First-principles data

Task: estimate the PET-MAD-S 1.6 (machine-learned potential) result for TaNbC2 (space group P-6m2).
Answer: bulk elastic modulus 245 GPa

Q: What does PBEsol give for monoclinic GeSi₂Sn (space group Pm) (+4.5% (010) biaxial strain)?
A: The calculated bandgap is 0.00 eV.